Computed values

Compound  Space group  System  Functional  Remark  γ_surf [J m⁻²]
CoPtZn2  Fm-3m, No. 225  (110) facet, 8.3 Å film  DFT (PBEsol)  -  1.76
KCl2  C2/m, No. 12  (010) facet, 10.8 Å film  PET-OMat-S (machine-learned potential)  -  0.27
Ti4NbGa3  I4/mmm  (100) surface, 4.4 Å film  PET-OMAD-S (machine-learned potential)  -  1.69
ZrNb2C3  Immm, No. 71  (010) facet, 6.8 Å film  HSE12s+SOC  doubtful: it includes the strain energy of another functional's geometry  1.60
BaBi3  Pm-3m, No. 221  (311) facet, 4.6 Å film  PET-OMAD-S (machine-learned potential)  -  0.41
CaAg2GeF8  Cmmm, No. 65  (010) facet, 11.4 Å film  MS-B86bl  doubtful: it includes the strain energy of another functional's geometry  0.01
Ge4C  C2/m, No. 12  (110) facet, 14.4 Å film  DFT (PBEsol)  -  0.89
BaGaSbF  P4/nmm  (100) surface, 9.6 Å film  r2SCAN+D3(BJ)-ATM+SOC  -  0.45
BeHg5Te6  Cm, No. 8  (010) facet, 20.2 Å film  DFT-LDA  doubtful: it includes the strain energy of another functional's geometry  0.30
BaSrPtSi  R3m  (11-20) surface, 10.7 Å film  DFT (r2SCAN)  -  0.61
TiMo2Al  F-43m, No. 216  (110) facet, 8.8 Å film  PET-OMat-S (machine-learned potential)  -  2.03
YIrSn  Pnma, No. 62  (001) facet, 11.9 Å film  hybrid DFT (HSE06)  doubtful: it includes the strain energy of another functional's geometry  1.50
ordered Ga0.4Al0.6P  C2, No. 5  (100) facet, 8.6 Å film  DFT (PBEsol)  -  1.49
CdZn2S3  Imm2, No. 44  (100) facet, 5.8 Å film  DFT (PBEsol)  -  0.51
YCo2AlC  Cmcm, No. 63  (100) facet, 7.6 Å film  r2SCAN+rVV10  -  2.48
TiTa8  I4/mmm, No. 139  (110) facet, 13.9 Å film  PET-OMat-S (machine-learned potential)  -  2.19